Relaxed structures from a DFT study of Ru(CH2CHCH2)2(cod) adsorbed on Ru(0001) precovered with 1.9 CH2CHCH2 per nm²

They can include metastable forms and reference structures, such as a clean host or a free molecule. Learned potentials proposed many of the starting structures, and made any amorphous part.

A slab (C9H15Ru100), relaxed in rev-vdW-DF2 with the first 50 atoms held:
124
Lattice="13.5531 0 0 -6.7765 11.7373 0 0 0 25" pbc="T T F"
Ru 0 1.565 6
Ru 2.711 1.565 6
Ru 5.421 1.565 6
Ru 8.132 1.565 6
Ru 10.842 1.565 6
Ru -1.355 3.912 6
Ru 1.355 3.912 6
Ru 4.066 3.912 6
Ru 6.777 3.912 6
Ru 9.487 3.912 6
Ru -2.711 6.26 6
Ru 0 6.26 6
Ru 2.711 6.26 6
Ru 5.421 6.26 6
Ru 8.132 6.26 6
Ru -4.066 8.607 6
Ru -1.355 8.607 6
Ru 1.355 8.607 6
Ru 4.066 8.607 6
Ru 6.776 8.607 6
Ru -5.421 10.955 6
Ru -2.711 10.955 6
Ru 0 10.955 6
Ru 2.711 10.955 6
Ru 5.421 10.955 6
Ru 1.355 0.782 8.138
Ru 4.066 0.782 8.138
Ru 6.777 0.782 8.138
Ru 9.487 0.782 8.138
Ru 12.198 0.782 8.138
Ru 0 3.13 8.138
Ru 2.711 3.13 8.138
Ru 5.421 3.13 8.138
Ru 8.132 3.13 8.138
Ru 10.843 3.13 8.138
Ru -1.355 5.477 8.138
Ru 1.355 5.477 8.138
Ru 4.066 5.477 8.138
Ru 6.777 5.477 8.138
Ru 9.487 5.477 8.138
Ru -2.711 7.825 8.138
Ru 0 7.825 8.138
Ru 2.711 7.825 8.138
Ru 5.421 7.825 8.138
Ru 8.132 7.825 8.138
Ru -4.066 10.172 8.138
Ru -1.355 10.172 8.138
Ru 1.355 10.172 8.138
Ru 4.066 10.172 8.138
Ru 6.777 10.172 8.138
Ru -0.005 1.568 10.281
Ru 2.709 1.565 10.261
Ru 5.42 1.562 10.268
Ru 8.134 1.565 10.287
Ru 10.841 1.562 10.261
Ru -1.354 3.916 10.261
Ru 1.355 3.911 10.28
Ru 4.067 3.908 10.274
Ru 6.777 3.918 10.272
Ru 9.48 3.917 10.279
Ru -2.71 6.258 10.287
Ru 0.002 6.256 10.268
Ru 2.711 6.268 10.281
Ru 5.414 6.264 10.28
Ru 8.128 6.257 10.272
Ru -4.063 8.61 10.268
Ru -1.352 8.612 10.277
Ru 1.361 8.604 10.271
Ru 4.059 8.603 10.281
Ru 6.78 8.609 10.273
Ru -5.422 10.956 10.261
Ru -2.711 10.955 10.263
Ru -0.002 10.95 10.277
Ru 2.715 10.955 10.269
Ru 5.422 10.956 10.28
Ru 9.463 0.744 12.325
Ru 1.362 0.777 12.327
Ru 6.794 0.758 12.324
Ru 5.392 3.14 12.321
Ru 10.847 3.128 12.324
Ru 2.728 3.165 12.322
Ru -1.334 5.518 12.325
Ru 1.369 5.492 12.335
Ru 4.064 5.474 12.337
Ru -2.681 7.822 12.324
Ru 0.006 7.827 12.34
Ru 2.705 7.828 12.349
Ru 5.423 7.828 12.337
Ru 8.108 7.846 12.321
Ru -1.315 10.149 12.33
Ru 6.754 10.14 12.322
Ru 1.357 10.167 12.34
Ru 4.06 10.153 12.335
Ru 4.087 0.792 12.39
Ru 12.191 0.76 12.389
Ru 0.016 3.147 12.389
Ru 8.126 3.112 12.385
Ru 6.734 5.502 12.354
Ru 9.5 5.492 12.384
Ru -4.063 10.148 12.39
H 1.771 0.525 14.41
C -1.35 2.35 14.357
H 11.231 2.914 14.389
C 8.121 4.702 14.364
H 7.148 5.263 14.415
C -4.031 11.706 14.365
C 8.025 3.277 14.544
C 9.306 5.498 14.544
C 3.928 0.769 14.55
C 12.1 0.928 14.55
C -0.166 3.147 14.55
C -4.117 10.282 14.552
H 11.129 0.55 14.887
H 3.771 1.794 14.902
H 7.054 2.899 14.881
H -0.32 4.177 14.886
H 9.147 6.529 14.88
H -5.077 9.893 14.905
H 4.783 0.267 15.018
H 12.948 0.438 15.044
H 0.68 2.654 15.043
H 8.873 2.783 15.033
H 10.158 5.012 15.033
H -3.247 9.802 15.015

A slab (C9H15Ru100), relaxed in rev-vdW-DF2 with the first 50 atoms held:
124
Lattice="13.5531 0 0 -6.7765 11.7373 0 0 0 25" pbc="T T F"
Ru 0 1.565 6
Ru 2.711 1.565 6
Ru 5.421 1.565 6
Ru 8.132 1.565 6
Ru 10.842 1.565 6
Ru -1.355 3.912 6
Ru 1.355 3.912 6
Ru 4.066 3.912 6
Ru 6.777 3.912 6
Ru 9.487 3.912 6
Ru -2.711 6.26 6
Ru 0 6.26 6
Ru 2.711 6.26 6
Ru 5.421 6.26 6
Ru 8.132 6.26 6
Ru -4.066 8.607 6
Ru -1.355 8.607 6
Ru 1.355 8.607 6
Ru 4.066 8.607 6
Ru 6.776 8.607 6
Ru -5.421 10.955 6
Ru -2.711 10.955 6
Ru 0 10.955 6
Ru 2.711 10.955 6
Ru 5.421 10.955 6
Ru 1.355 0.782 8.138
Ru 4.066 0.782 8.138
Ru 6.777 0.782 8.138
Ru 9.487 0.782 8.138
Ru 12.198 0.782 8.138
Ru 0 3.13 8.138
Ru 2.711 3.13 8.138
Ru 5.421 3.13 8.138
Ru 8.132 3.13 8.138
Ru 10.843 3.13 8.138
Ru -1.355 5.477 8.138
Ru 1.355 5.477 8.138
Ru 4.066 5.477 8.138
Ru 6.777 5.477 8.138
Ru 9.487 5.477 8.138
Ru -2.711 7.825 8.138
Ru 0 7.825 8.138
Ru 2.711 7.825 8.138
Ru 5.421 7.825 8.138
Ru 8.132 7.825 8.138
Ru -4.066 10.172 8.138
Ru -1.355 10.172 8.138
Ru 1.355 10.172 8.138
Ru 4.066 10.172 8.138
Ru 6.777 10.172 8.138
Ru -4.072 8.605 10.24
Ru -2.711 10.96 10.249
Ru 0 1.557 10.264
Ru 2.709 1.561 10.274
Ru 5.416 1.565 10.268
Ru 8.131 1.572 10.274
Ru 10.845 1.57 10.267
Ru -1.36 3.924 10.263
Ru 1.365 3.924 10.259
Ru 4.068 3.911 10.284
Ru 6.773 3.917 10.269
Ru 9.485 3.911 10.262
Ru -2.711 6.251 10.293
Ru 0.003 6.254 10.271
Ru 2.713 6.263 10.278
Ru 5.415 6.263 10.285
Ru 8.128 6.264 10.278
Ru -1.351 8.611 10.284
Ru 1.359 8.605 10.266
Ru 4.062 8.606 10.276
Ru 6.78 8.611 10.28
Ru 0 10.949 10.279
Ru 2.708 10.949 10.273
Ru 5.424 10.942 10.278
Ru -5.417 10.957 10.283
Ru 9.455 0.734 12.317
Ru 1.329 0.794 12.349
Ru 6.796 0.775 12.32
Ru 5.39 3.111 12.324
Ru 2.745 3.153 12.329
Ru -1.327 5.505 12.328
Ru 1.363 5.509 12.334
Ru 4.067 5.479 12.34
Ru 6.743 5.499 12.345
Ru 0.021 7.809 12.333
Ru 2.709 7.825 12.341
Ru 5.42 7.834 12.339
Ru 8.108 7.837 12.347
Ru 1.356 10.165 12.336
Ru 4.064 10.156 12.337
Ru 6.744 10.163 12.331
Ru 4.086 0.807 12.367
Ru 12.13 0.76 12.357
Ru 0.057 3.14 12.382
Ru 8.11 3.105 12.381
Ru 10.903 3.07 12.37
Ru 9.516 5.446 12.383
Ru -2.689 7.8 12.354
Ru -4.078 10.178 12.427
Ru -1.311 10.181 12.371
C 11.824 2.164 14.231
C -3.927 8.731 14.159
C -2.651 10.881 14.153
C 0.808 2.331 14.297
H -2.971 8.136 14.341
H 11.974 1.038 14.357
H 0.861 1.211 14.403
C 8.134 4.545 14.377
H -1.669 10.332 14.354
C -0.497 2.913 14.487
C 7.944 3.133 14.542
H 7.208 5.17 14.45
C 9.385 5.252 14.531
C -3.846 10.137 14.519
H 4.201 0.163 14.589
H 8.757 8.193 14.588
H 1.658 2.834 14.774
H 10.961 2.405 14.87
H 6.946 2.807 14.853
H 8.754 2.566 15.014
H -0.568 3.863 15.025
H 10.209 4.667 14.956
H 9.308 6.245 14.98
H -4.618 10.593 15.143

A slab (C9H15Ru100), relaxed in rev-vdW-DF2 with the first 50 atoms held:
124
Lattice="13.5531 0 0 -6.7765 11.7373 0 0 0 25" pbc="T T F"
Ru 0 1.565 6
Ru 2.711 1.565 6
Ru 5.421 1.565 6
Ru 8.132 1.565 6
Ru 10.842 1.565 6
Ru -1.355 3.912 6
Ru 1.355 3.912 6
Ru 4.066 3.912 6
Ru 6.777 3.912 6
Ru 9.487 3.912 6
Ru -2.711 6.26 6
Ru 0 6.26 6
Ru 2.711 6.26 6
Ru 5.421 6.26 6
Ru 8.132 6.26 6
Ru -4.066 8.607 6
Ru -1.355 8.607 6
Ru 1.355 8.607 6
Ru 4.066 8.607 6
Ru 6.776 8.607 6
Ru -5.421 10.955 6
Ru -2.711 10.955 6
Ru 0 10.955 6
Ru 2.711 10.955 6
Ru 5.421 10.955 6
Ru 1.355 0.782 8.138
Ru 4.066 0.782 8.138
Ru 6.777 0.782 8.138
Ru 9.487 0.782 8.138
Ru 12.198 0.782 8.138
Ru 0 3.13 8.138
Ru 2.711 3.13 8.138
Ru 5.421 3.13 8.138
Ru 8.132 3.13 8.138
Ru 10.843 3.13 8.138
Ru -1.355 5.477 8.138
Ru 1.355 5.477 8.138
Ru 4.066 5.477 8.138
Ru 6.777 5.477 8.138
Ru 9.487 5.477 8.138
Ru -2.711 7.825 8.138
Ru 0 7.825 8.138
Ru 2.711 7.825 8.138
Ru 5.421 7.825 8.138
Ru 8.132 7.825 8.138
Ru -4.066 10.172 8.138
Ru -1.355 10.172 8.138
Ru 1.355 10.172 8.138
Ru 4.066 10.172 8.138
Ru 6.777 10.172 8.138
Ru -0.003 1.566 10.272
Ru 2.707 1.567 10.277
Ru 5.417 1.571 10.271
Ru 8.131 1.568 10.267
Ru 10.848 1.562 10.285
Ru -1.358 3.913 10.265
Ru 1.354 3.912 10.272
Ru 4.065 3.914 10.263
Ru 6.776 3.914 10.26
Ru 9.488 3.915 10.281
Ru -2.713 6.26 10.268
Ru -0.001 6.254 10.295
Ru 2.715 6.257 10.281
Ru 5.42 6.261 10.261
Ru 8.138 6.264 10.281
Ru -4.067 8.61 10.258
Ru -1.348 8.608 10.275
Ru 1.349 8.608 10.273
Ru 4.063 8.609 10.263
Ru 6.777 8.606 10.282
Ru 0.001 10.948 10.273
Ru -5.428 10.954 10.269
Ru -2.71 10.954 10.289
Ru 2.708 10.953 10.274
Ru 5.424 10.961 10.286
Ru 1.351 0.782 12.341
Ru 4.034 0.786 12.323
Ru 6.794 0.81 12.315
Ru 9.498 0.801 12.33
Ru 12.207 0.786 12.348
Ru 0.002 3.129 12.342
Ru 2.673 3.106 12.327
Ru 8.158 3.098 12.321
Ru 10.848 3.105 12.337
Ru -1.32 5.458 12.331
Ru 1.337 5.478 12.334
Ru 6.772 5.475 12.326
Ru -2.699 7.819 12.332
Ru 0.005 7.781 12.347
Ru 2.727 7.821 12.324
Ru 5.4 7.863 12.321
Ru -4.085 10.214 12.324
Ru 4.087 10.172 12.331
Ru 6.761 10.186 12.339
Ru 5.424 3.108 12.392
Ru 4.05 5.485 12.388
Ru 9.495 5.455 12.389
Ru 8.117 7.843 12.389
Ru -1.366 10.19 12.385
Ru 1.381 10.184 12.391
C 5.403 4.665 14.364
H 6.369 5.235 14.406
C 9.495 7.024 14.356
H -3.075 7.571 14.393
C 0.019 9.509 14.422
C 4.208 5.447 14.549
C 9.585 5.6 14.55
C 8.318 7.83 14.547
H -0.017 8.398 14.502
C -1.238 10.198 14.549
C 5.51 3.242 14.555
C 1.314 10.113 14.558
H 6.48 2.87 14.899
H -2.999 5.215 14.884
H 4.349 6.473 14.903
H -5.072 8.859 14.886
H 2.12 9.46 14.911
H 4.652 2.75 15.028
H 3.359 4.933 15.012
H 8.732 5.117 15.039
H 7.469 7.344 15.042
H -2.075 9.619 14.952
H 1.344 11.121 14.986
H -1.19 11.218 14.951

A slab (C9H15Ru100), relaxed in rev-vdW-DF2 with the first 50 atoms held:
124
Lattice="13.5531 0 0 -6.7765 11.7373 0 0 0 25" pbc="T T F"
Ru 0 1.565 6
Ru 2.711 1.565 6
Ru 5.421 1.565 6
Ru 8.132 1.565 6
Ru 10.842 1.565 6
Ru -1.355 3.912 6
Ru 1.355 3.912 6
Ru 4.066 3.912 6
Ru 6.777 3.912 6
Ru 9.487 3.912 6
Ru -2.711 6.26 6
Ru 0 6.26 6
Ru 2.711 6.26 6
Ru 5.421 6.26 6
Ru 8.132 6.26 6
Ru -4.066 8.607 6
Ru -1.355 8.607 6
Ru 1.355 8.607 6
Ru 4.066 8.607 6
Ru 6.776 8.607 6
Ru -5.421 10.955 6
Ru -2.711 10.955 6
Ru 0 10.955 6
Ru 2.711 10.955 6
Ru 5.421 10.955 6
Ru 1.355 0.782 8.138
Ru 4.066 0.782 8.138
Ru 6.777 0.782 8.138
Ru 9.487 0.782 8.138
Ru 12.198 0.782 8.138
Ru 0 3.13 8.138
Ru 2.711 3.13 8.138
Ru 5.421 3.13 8.138
Ru 8.132 3.13 8.138
Ru 10.843 3.13 8.138
Ru -1.355 5.477 8.138
Ru 1.355 5.477 8.138
Ru 4.066 5.477 8.138
Ru 6.777 5.477 8.138
Ru 9.487 5.477 8.138
Ru -2.711 7.825 8.138
Ru 0 7.825 8.138
Ru 2.711 7.825 8.138
Ru 5.421 7.825 8.138
Ru 8.132 7.825 8.138
Ru -4.066 10.172 8.138
Ru -1.355 10.172 8.138
Ru 1.355 10.172 8.138
Ru 4.066 10.172 8.138
Ru 6.777 10.172 8.138
Ru -4.065 8.603 10.241
Ru -0.001 1.557 10.264
Ru 2.709 1.562 10.265
Ru 5.41 1.56 10.271
Ru 8.138 1.575 10.274
Ru 10.848 1.571 10.269
Ru -1.359 3.926 10.265
Ru 1.369 3.921 10.264
Ru 4.068 3.907 10.284
Ru 6.776 3.914 10.269
Ru 9.488 3.913 10.263
Ru -2.709 6.256 10.3
Ru 0.005 6.256 10.275
Ru 2.714 6.263 10.278
Ru 5.413 6.261 10.283
Ru 8.128 6.26 10.274
Ru -1.349 8.608 10.283
Ru 1.361 8.604 10.265
Ru 4.064 8.607 10.275
Ru 6.78 8.612 10.276
Ru 5.424 10.941 10.275
Ru -5.424 10.965 10.277
Ru -2.72 10.963 10.267
Ru 0.005 10.95 10.277
Ru 2.714 10.951 10.274
Ru 9.461 0.738 12.322
Ru 1.338 0.787 12.345
Ru 6.813 0.785 12.311
Ru 2.752 3.138 12.336
Ru 5.392 3.119 12.325
Ru -1.327 5.509 12.331
Ru 1.366 5.509 12.334
Ru 4.068 5.476 12.34
Ru 6.737 5.49 12.346
Ru 0.027 7.808 12.335
Ru 2.711 7.827 12.343
Ru 5.421 7.831 12.337
Ru 8.106 7.842 12.321
Ru 1.378 10.164 12.334
Ru 4.067 10.161 12.338
Ru 6.756 10.151 12.33
Ru 4.117 0.746 12.411
Ru 12.136 0.765 12.361
Ru 0.056 3.145 12.377
Ru 8.126 3.11 12.382
Ru 10.905 3.075 12.373
Ru 9.507 5.47 12.382
Ru -2.699 7.825 12.356
Ru -4.103 10.156 12.409
Ru -1.309 10.199 12.353
C 11.89 2.177 14.23
C -2.271 11.17 14.226
C 0.874 2.323 14.271
C -3.702 9.055 14.286
H -1.362 10.48 14.339
H 12.021 1.05 14.369
H 0.917 1.202 14.383
C 8.12 4.62 14.357
H 7.165 5.21 14.417
H -2.768 8.431 14.387
C -0.424 2.914 14.487
C 7.982 3.202 14.541
C 9.332 5.385 14.534
C -3.538 10.479 14.481
H 1.734 2.818 14.741
H -4.561 8.593 14.787
H 4.739 0.297 14.869
H 11.024 2.445 14.855
H 6.996 2.849 14.862
H 9.196 6.395 14.929
H 8.81 2.676 15.027
H -0.483 3.859 15.035
H 10.173 4.854 14.996
H -4.302 11.005 15.061

A slab (C23H37Ru101), relaxed in rev-vdW-DF2 with the first 50 atoms held:
161
Lattice="13.5531 0 0 -6.7765 11.7373 0 0 0 30" pbc="T T F"
Ru 0 1.565 6
Ru 2.711 1.565 6
Ru 5.421 1.565 6
Ru 8.132 1.565 6
Ru 10.842 1.565 6
Ru -1.355 3.912 6
Ru 1.355 3.912 6
Ru 4.066 3.912 6
Ru 6.777 3.912 6
Ru 9.487 3.912 6
Ru -2.711 6.26 6
Ru 0 6.26 6
Ru 2.711 6.26 6
Ru 5.421 6.26 6
Ru 8.132 6.26 6
Ru -4.066 8.607 6
Ru -1.355 8.607 6
Ru 1.355 8.607 6
Ru 4.066 8.607 6
Ru 6.776 8.607 6
Ru -5.421 10.955 6
Ru -2.711 10.955 6
Ru 0 10.955 6
Ru 2.711 10.955 6
Ru 5.421 10.955 6
Ru 1.355 0.782 8.138
Ru 4.066 0.782 8.138
Ru 6.777 0.782 8.138
Ru 9.487 0.782 8.138
Ru 12.198 0.782 8.138
Ru 0 3.13 8.138
Ru 2.711 3.13 8.138
Ru 5.421 3.13 8.138
Ru 8.132 3.13 8.138
Ru 10.843 3.13 8.138
Ru -1.355 5.477 8.138
Ru 1.355 5.477 8.138
Ru 4.066 5.477 8.138
Ru 6.777 5.477 8.138
Ru 9.487 5.477 8.138
Ru -2.711 7.825 8.138
Ru 0 7.825 8.138
Ru 2.711 7.825 8.138
Ru 5.421 7.825 8.138
Ru 8.132 7.825 8.138
Ru -4.066 10.172 8.138
Ru -1.355 10.172 8.138
Ru 1.355 10.172 8.138
Ru 4.066 10.172 8.138
Ru 6.777 10.172 8.138
Ru -2.712 10.957 10.241
Ru -0.007 1.568 10.286
Ru 2.716 1.561 10.286
Ru 5.418 1.57 10.28
Ru 8.135 1.565 10.287
Ru 10.841 1.562 10.263
Ru -1.354 3.908 10.269
Ru 1.349 3.916 10.282
Ru 4.06 3.915 10.255
Ru 6.776 3.916 10.285
Ru 9.478 3.91 10.261
Ru -2.715 6.264 10.277
Ru 0.004 6.261 10.264
Ru 2.705 6.265 10.265
Ru 5.422 6.259 10.27
Ru 8.127 6.266 10.265
Ru -4.063 8.619 10.3
Ru -1.358 8.604 10.287
Ru 1.354 8.607 10.269
Ru 4.07 8.601 10.305
Ru 6.776 8.604 10.264
Ru -5.427 10.952 10.271
Ru 0.003 10.955 10.258
Ru 2.707 10.955 10.277
Ru 5.414 10.951 10.262
Ru 1.337 0.804 12.326
Ru 6.789 0.807 12.325
Ru 0.001 3.13 12.334
Ru 2.716 3.12 12.328
Ru 5.4 3.123 12.329
Ru 8.125 3.129 12.332
Ru 10.835 3.17 12.318
Ru 4.067 5.439 12.312
Ru -1.391 5.454 12.325
Ru 9.527 5.465 12.328
Ru -2.729 7.773 12.329
Ru 2.709 7.841 12.343
Ru 8.158 7.826 12.347
Ru 1.331 10.176 12.316
Ru 4.05 10.16 12.342
Ru 6.788 10.174 12.312
Ru 4.067 0.8 12.355
Ru 9.469 0.788 12.396
Ru 12.207 0.795 12.388
Ru 1.361 5.451 12.398
Ru 6.785 5.456 12.396
Ru -0.018 7.822 12.391
Ru 5.408 7.825 12.391
Ru -4.084 10.188 12.407
Ru -1.341 10.175 12.355
C -2.697 10.932 14.048
H 4.174 0.309 14.285
H -1.69 10.406 14.268
C 10.796 0.044 14.385
C 1.353 6.952 14.392
C 6.799 6.994 14.367
H 2.309 7.534 14.446
H 7.767 7.562 14.416
H 4.023 10.661 14.438
C 12.073 0.69 14.548
C 0.143 7.721 14.549
C 5.6 7.777 14.546
C 9.514 0.667 14.562
C 1.466 5.532 14.567
C 6.903 5.573 14.561
C -3.844 10.286 14.708
H 8.698 0.018 14.9
H 12.886 0.055 14.913
H 2.439 5.148 14.893
H 7.877 5.195 14.891
H 0.271 8.742 14.927
H 5.751 8.8 14.913
H -3.739 9.217 14.911
H 1.614 0.262 15.011
H 6.321 1.064 14.97
H 9.509 1.663 15.02
H 12.056 1.688 15.003
H 4.941 2.902 14.961
H 0.612 5.022 15.026
H 6.048 5.078 15.035
H -0.705 7.188 14.995
H 4.763 7.261 15.035
H 2.949 1.769 15.148
C -4.835 11.041 15.443
C 4.911 2.384 15.943
H -5.669 10.458 15.853
C 6.091 1.399 16.005
C 3.559 1.697 16.061
H 7.013 1.911 16.349
H -2.126 8.566 16.444
H -0.327 11.055 16.647
H 5.008 3.174 16.705
Ru -3.093 11.292 16.67
C 5.81 0.185 16.858
H -4.519 8.906 16.997
H 1.764 1.448 17.203
C -2.385 9.264 17.246
C 2.856 1.514 17.269
C -3.751 9.436 17.569
H -1.608 9.386 18.003
C 5.207 0.251 18.133
C -4.128 10.5 18.434
H 5.522 2.353 18.509
H -5.194 10.725 18.532
C 3.376 1.95 18.618
H 3.252 3.045 18.732
C 4.847 1.549 18.84
H -1.364 11.156 18.812
H -3.534 10.727 19.321
H 2.748 1.491 19.396
H 5.031 1.43 19.919

A slab (C23H37Ru101), relaxed in rev-vdW-DF2 with the first 50 atoms held:
161
Lattice="13.5531 0 0 -6.7765 11.7373 0 0 0 30" pbc="T T F"
Ru 0 1.565 6
Ru 2.711 1.565 6
Ru 5.421 1.565 6
Ru 8.132 1.565 6
Ru 10.842 1.565 6
Ru -1.355 3.912 6
Ru 1.355 3.912 6
Ru 4.066 3.912 6
Ru 6.777 3.912 6
Ru 9.487 3.912 6
Ru -2.711 6.26 6
Ru 0 6.26 6
Ru 2.711 6.26 6
Ru 5.421 6.26 6
Ru 8.132 6.26 6
Ru -4.066 8.607 6
Ru -1.355 8.607 6
Ru 1.355 8.607 6
Ru 4.066 8.607 6
Ru 6.776 8.607 6
Ru -5.421 10.955 6
Ru -2.711 10.955 6
Ru 0 10.955 6
Ru 2.711 10.955 6
Ru 5.421 10.955 6
Ru 1.355 0.782 8.138
Ru 4.066 0.782 8.138
Ru 6.777 0.782 8.138
Ru 9.487 0.782 8.138
Ru 12.198 0.782 8.138
Ru 0 3.13 8.138
Ru 2.711 3.13 8.138
Ru 5.421 3.13 8.138
Ru 8.132 3.13 8.138
Ru 10.843 3.13 8.138
Ru -1.355 5.477 8.138
Ru 1.355 5.477 8.138
Ru 4.066 5.477 8.138
Ru 6.777 5.477 8.138
Ru 9.487 5.477 8.138
Ru -2.711 7.825 8.138
Ru 0 7.825 8.138
Ru 2.711 7.825 8.138
Ru 5.421 7.825 8.138
Ru 8.132 7.825 8.138
Ru -4.066 10.172 8.138
Ru -1.355 10.172 8.138
Ru 1.355 10.172 8.138
Ru 4.066 10.172 8.138
Ru 6.777 10.172 8.138
Ru 0.002 1.56 10.283
Ru 2.713 1.558 10.271
Ru 5.423 1.573 10.271
Ru 8.125 1.57 10.279
Ru 10.845 1.569 10.264
Ru -1.354 3.906 10.275
Ru 1.357 3.917 10.277
Ru 4.065 3.913 10.277
Ru 6.772 3.908 10.272
Ru 9.488 3.909 10.278
Ru -2.707 6.261 10.275
Ru 0.007 6.264 10.276
Ru 2.702 6.255 10.276
Ru 5.429 6.26 10.271
Ru 8.135 6.26 10.269
Ru -4.067 8.606 10.277
Ru -1.354 8.603 10.271
Ru 1.354 8.606 10.261
Ru 4.069 8.605 10.288
Ru 6.775 8.609 10.26
Ru -5.425 10.954 10.261
Ru -2.711 10.952 10.268
Ru 0.002 10.952 10.274
Ru 2.708 10.95 10.269
Ru 5.417 10.956 10.282
Ru 1.377 0.819 12.322
Ru 4.043 0.786 12.32
Ru 9.493 0.781 12.323
Ru 0.022 3.113 12.325
Ru 2.716 3.122 12.335
Ru 10.847 3.152 12.319
Ru 1.397 5.443 12.331
Ru 4.072 5.478 12.336
Ru 6.76 5.495 12.322
Ru 9.497 5.469 12.316
Ru -2.699 7.829 12.312
Ru 2.729 7.815 12.321
Ru 5.402 7.785 12.324
Ru -1.349 10.185 12.308
Ru 1.339 10.157 12.312
Ru 6.785 10.165 12.328
Ru 6.774 0.761 12.39
Ru 12.215 0.795 12.394
Ru 8.149 3.144 12.391
Ru 5.38 3.153 12.354
Ru -1.343 5.455 12.366
Ru 8.132 7.8 12.393
Ru 4.062 10.149 12.392
Ru -4.047 10.186 12.396
Ru -0.009 7.829 12.456
C 10.853 -0.001 14.367
H 9.887 0.569 14.403
C 6.78 2.348 14.374
H 5.807 2.906 14.427
H -0.719 5.145 14.354
C -5.393 9.384 14.367
H 7.181 9.931 14.41
C -0.909 7.393 14.533
C 12.044 0.785 14.557
C 6.691 0.922 14.552
C 7.966 3.145 14.551
H 1.249 5.024 14.638
C 8.086 7.957 14.553
C -4.217 10.192 14.56
C 3.963 10.312 14.553
H 1.324 7.291 14.713
C 0.438 7.926 14.655
C -1.267 6.003 14.822
H -1.698 8.124 14.757
H 5.721 0.54 14.891
H 11.896 1.818 14.892
H 7.807 4.176 14.887
H 7.129 7.559 14.908
H 2.986 9.948 14.892
H -4.38 11.221 14.897
H 12.889 0.287 15.048
H 7.544 0.435 15.04
H 8.819 2.657 15.039
H -2.331 5.802 14.984
H 8.956 7.487 15.029
H 0.559 8.96 14.986
H 3.455 5.46 15.13
H -3.37 9.702 15.057
H 4.803 9.813 15.051
C 1.429 5.119 15.732
H 3.147 7.613 15.947
H -0.198 3.755 16.058
C 2.869 5.468 16.069
C 0.573 4.356 16.558
Ru -0.086 6.447 16.592
H -2.798 7.21 16.608
H 3.31 4.681 16.701
C 2.99 6.853 16.732
H -1.244 9.076 17.078
H 3.89 6.902 17.376
C -2.019 7.084 17.367
H -2.341 4.951 17.517
C 1.759 7.224 17.532
C -1.122 8.139 17.63
H 1.641 8.299 17.716
H 1.622 2.969 17.831
C 0.963 3.853 17.927
C -1.731 5.785 17.878
H 0.052 3.501 18.436
C 1.12 6.34 18.434
H -0.644 8.245 18.605
H 2.729 4.916 18.653
C 1.636 4.948 18.775
H -1.363 5.665 18.898
H 0.544 6.804 19.24
H 1.449 4.749 19.841
